Simulation summary

Within PBE0, Sr on Hf's site next to Sr on Hf's site in HfO2 in Pca21 is found to have an E_b (positive means attraction) for Sr_Hf (q = 0) + Sr_Hf (q = 0) → (Sr_Hf-Sr_Hf) (q = 0) of 0.25 eV, an E_b (positive means attraction) for Sr_Hf (q = -1) + Sr_Hf (q = 0) → (Sr_Hf-Sr_Hf) (q = -1) of 0.62 eV, an E_b (positive means attraction) for Sr_Hf (q = -2) + Sr_Hf (q = 0) → (Sr_Hf-Sr_Hf) (q = -2) of 0.56 eV and an E_b (positive means attraction) for Sr_Hf (q = -2) + Sr_Hf (q = -2) → (Sr_Hf-Sr_Hf) (q = -4) of -0.60 eV.

The (O_N + Si_N) complex in beta-silicon nitride was studied in HSE06 hybrid DFT (remark: the host may rearrange around O_N(0)), where its E_b (positive means attraction) for O_N (q = 0) + Si_N (q = -1) → (O_N-Si_N) (q = -1) equals 0.93 eV.